DFT results

- a-SiO2 slab with 4.1 surface OH per nm², reaction [C11H19O2]* + Hf(NMe2)4 → NMe2* + [C11H19O2]Hf(NMe2)3 (Hf(NMe2)4 = tetrakis(dimethylamido)hafnium) at a full inhibitor layer of 2,2,6,6-tetramethyl-3,5-heptanedione (enol) (bound by Hthd + OH* → C11H19O2* + H2O; 1.4 per nm²), 1.45 nm² cell, gas at 10 Pa: transition-state theory on optB88-vdW//r2SCAN+rVV10 (remark: not checked against measurements; a higher saddle may lie on the way; one patch of a glass that a learned potential made; the reference layer relaxed to a lower form; the slab has a lower form; with estimated vibrations) log10 of the site-normalised net rate (s⁻¹) at 150 °C, parallel reactions not considered -31.6, log10 of the site-normalised net rate (s⁻¹) at 250 °C, parallel reactions not considered -26.6, log10 of the site-normalised net rate (s⁻¹) at 350 °C, parallel reactions not considered -23.1
- clean Ru(0001) surface, reaction Hf(NEtMe)4 → C12H31HfN4* + H* (by C-H scission; Hf(NEtMe)4 = tetrakis(ethylmethylamido)hafnium) at a full inhibitor layer of acetic acid (bound by AcOH → C2H3O2* + ½ H2; 7.6 per nm²), less one molecule per cell,, 1.57 nm² cell, gas at 10 Pa: transition-state theory on r2SCAN+rVV10 (remark: not checked against measurements; assumes that the H is carried off; with estimated vibrations) log10 of the site-normalised net rate (s⁻¹) at 150 °C, parallel reactions not considered -9.1, log10 of the site-normalised net rate (s⁻¹) at 250 °C, parallel reactions not considered -8.7, log10 of the site-normalised net rate (s⁻¹) at 350 °C, parallel reactions not considered -8.4
- amorphous Al2O3 with 7.2 OH per nm², reaction AlMe3 → AlMe2* + Me* (AlMe3 = trimethylaluminium) at a full inhibitor layer of (dimethylamino)trimethylsilane (bound by SiMe3(NMe2) + H* → SiC3H9* + C2H7N; 2.7 per nm²), 1.11 nm² cell, gas at 10 Pa: transition-state theory on ωB97M-V//r2SCAN+rVV10 (remark: not checked against measurements; a higher saddle may lie on the way; no saddle was found; one patch of a glass that a learned potential made; the product can fall back, so it assumes a further step that takes 1 s; the products lie above the transition state; the slab has a lower form; with estimated vibrations) log10 of the site-normalised net rate (s⁻¹) at 150 °C, parallel reactions not considered -15.7, log10 of the site-normalised net rate (s⁻¹) at 250 °C, parallel reactions not considered -15.7, log10 of the site-normalised net rate (s⁻¹) at 350 °C, parallel reactions not considered -15.7
- a-HfO2 slab with 6.7 surface OH per nm², reaction O-H* + HfI4 → O-HfI3* + HI at a full inhibitor layer of butylphosphonic acid (bound by BuPO3H2 + OH* → PC4H10O3* + H2O; 3.3 per nm²), less one molecule per cell,, 1.19 nm² cell, gas at 10 Pa: transition-state theory on rev-vdW-DF2//r2SCAN+rVV10 (remark: not checked against measurements; from a constrained structure, not a true saddle; one patch of a glass that a learned potential made; the products lie above the transition state; with estimated vibrations) log10 of the site-normalised net rate (s⁻¹) at 150 °C, parallel reactions not considered 1.8, log10 of the site-normalised net rate (s⁻¹) at 250 °C, parallel reactions not considered 1.8, log10 of the site-normalised net rate (s⁻¹) at 350 °C, parallel reactions not considered 1.2
- clean Cu(111) surface, reaction C2H5* → C2H4 + H* at a full inhibitor layer of iodoethane (bound by EtI → C2H5* + I*; 2.7 per nm²), 1.48 nm² cell: transition-state theory on rev-vdW-DF2//r2SCAN+rVV10 (remark: r2SCAN+rVV10 missed its lab check on layers' densities and losses) log10 of the site-normalised net rate (s⁻¹) at 150 °C, parallel reactions not considered 5.1, log10 of the site-normalised net rate (s⁻¹) at 250 °C, parallel reactions not considered 6.5, log10 of the site-normalised net rate (s⁻¹) at 350 °C, parallel reactions not considered 7.6, log10 of the site-normalised net rate (s⁻¹) at 450 °C, parallel reactions not considered 8.3
- clean Mo(110) surface, reaction [C6H17N2Si]* + Mo(cht)(CO)3 → [C6H17N2Si]Mo(cht)(CO)2* + CO (Mo(cht)(CO)3 = tricarbonyl(cycloheptatriene)molybdenum) at a full inhibitor layer of bis(dimethylamino)dimethylsilane (bound by SiMe2(NMe2)2 → SiC6H17N2* + ½ H2; 2.0 per nm²), 1.54 nm² cell, gas at 10 Pa: transition-state theory on rev-vdW-DF2//r2SCAN+rVV10 (remark: not checked against measurements; an unconfirmed saddle; with estimated vibrations) log10 of the site-normalised net rate (s⁻¹) at 150 °C, parallel reactions not considered -18.0, log10 of the site-normalised net rate (s⁻¹) at 250 °C, parallel reactions not considered -15.3, log10 of the site-normalised net rate (s⁻¹) at 350 °C, parallel reactions not considered -13.5
- a-Si3N4 with 4.3 NH2/nm² and 4.3 NH/nm², reaction N-H* + Hf(NO3)4 → N-Hf(NO3)3* + HNO3, 1.16 nm² cell, gas at 10 Pa: transition-state theory on r2SCAN+rVV10 (remark: this method missed its lab check on sticking probabilities; crowded by its periodic images; its edge-sharing tetrahedra may be unusually reactive; one patch of a glass that a learned potential made; the slab has a lower form) log10 of the site-normalised net rate (s⁻¹) at 150 °C, parallel reactions not considered -0.8, log10 of the site-normalised net rate (s⁻¹) at 250 °C, parallel reactions not considered 2.0, log10 of the site-normalised net rate (s⁻¹) at 350 °C, parallel reactions not considered 2.3, log10 of the site-normalised net rate (s⁻¹) at 450 °C, parallel reactions not considered 1.5
- clean W(110) surface, reaction [C5H4N]* + Mo(CO)6 → [C5H4N]Mo(CO)5* + CO at a full inhibitor layer of pyridine (bound by pyridine → C5H4N* + ½ H2; 4.7 per nm²), 1.48 nm² cell, gas at 10 Pa: transition-state theory on r2SCAN+rVV10 (remark: not checked against measurements; a higher saddle may lie on the way; with estimated vibrations) log10 of the site-normalised net rate (s⁻¹) at 150 °C, parallel reactions not considered -31.6, log10 of the site-normalised net rate (s⁻¹) at 250 °C, parallel reactions not considered -26.1, log10 of the site-normalised net rate (s⁻¹) at 350 °C, parallel reactions not considered -22.3
- Cu native-oxide surrogate, Cu2O(100) with 5.6 bridging OH per square nanometer, reaction O-H* + HfCl4 → O-HfCl3* + HCl at a full inhibitor layer of aniline (bound by aniline + OH* → C6H6N* + H2O; 4.2 per nm²), 1.43 nm² cell, gas at 10 Pa: transition-state theory on r2SCAN+rVV10 (remark: not checked against measurements; with estimated vibrations) log10 of the site-normalised net rate (s⁻¹) at 150 °C, parallel reactions not considered -15.9, log10 of the site-normalised net rate (s⁻¹) at 250 °C, parallel reactions not considered -12.9, log10 of the site-normalised net rate (s⁻¹) at 350 °C, parallel reactions not considered -10.8
- clean Pt(111) surface, reaction [C6H15O3Si]* + Ru(tmm)(CO)3 → [C6H15O3Si]Ru(tmm)(CO)2* + CO (Ru(tmm)(CO)3 = tricarbonyl(trimethylenemethane)ruthenium) at a full inhibitor layer of trimethoxy(propyl)silane (bound by Si(nPr)(OMe)3 → SiC6H15O3* + ½ H2; 1.8 per nm²), 1.67 nm² cell, gas at 10 Pa: transition-state theory on r2SCAN+rVV10 (remark: not checked against measurements; an unconfirmed saddle; with estimated vibrations) log10 of the site-normalised net rate (s⁻¹) at 150 °C, parallel reactions not considered -17.3, log10 of the site-normalised net rate (s⁻¹) at 250 °C, parallel reactions not considered -14.4, log10 of the site-normalised net rate (s⁻¹) at 350 °C, parallel reactions not considered -12.4
- pristine TiN(100), reaction MoO2Br2 → MoO2Br* + Br* at a full inhibitor layer of acetylacetone (enol) (bound by Hacac → C5H7O2* + ½ H2; 3.4 per nm²), 1.78 nm² cell, gas at 10 Pa: transition-state theory on r2SCAN+rVV10 (remark: not checked against measurements; from a constrained structure, not a true saddle; its electronic state is in doubt; the adsorbed precursor is ionized, so this holds only at about one per cell; the product can fall back, so it assumes a further step that takes 1 s; with estimated vibrations) log10 of the site-normalised net rate (s⁻¹) at 250 °C, parallel reactions not considered -7.1, log10 of the site-normalised net rate (s⁻¹) at 400 °C, parallel reactions not considered -8.7, log10 of the site-normalised net rate (s⁻¹) at 550 °C, parallel reactions not considered -9.6
- disordered RuO2 layer on Ru(0001), with 3.8 OH per nm² (a model of ruthenium's native oxide), reaction MoOCl4 → MoOCl3* + Cl*, 1.57 nm² cell, gas at 10 Pa: transition-state theory on r2SCAN+rVV10 (remark: this method missed its lab check on sticking probabilities; a lower path may exist; a structure isn't fully relaxed; includes a rearrangement of the surface; its electronic state is in doubt; one patch of a glass that a learned potential made; the product can fall back, so it assumes a further step that takes 1 s; with estimated vibrations) log10 of the site-normalised net rate (s⁻¹) at 150 °C, parallel reactions not considered -5.7, log10 of the site-normalised net rate (s⁻¹) at 250 °C, parallel reactions not considered -4.7, log10 of the site-normalised net rate (s⁻¹) at 350 °C, parallel reactions not considered -4.0, log10 of the site-normalised net rate (s⁻¹) at 450 °C, parallel reactions not considered -3.5